W diffusion along the Σ7 (21-30)[0001] symmetric tilt grain boundary in hcp Ru was studied in RPBE (remark: the same calculation in r2SCAN missed its lab check; may depend on the cell's width), where its activation energy in the easiest direction minus the bulk's equals -2.39 eV and its activation energy in the easiest direction minus the bulk's, plus the segregation energy equals -2.69 eV. Within DFT (r2SCAN), O diffusion along the Σ19 (116)[1-10] symmetric tilt grain boundary in bcc Mo (remark: this method missed its lab check; the path in the bulk is nearly flat, and its top is unsure) is found to have an activation energy in the easiest direction minus the bulk's of 0.75 eV and an activation energy in the easiest direction minus the bulk's, plus the segregation energy of -1.98 eV.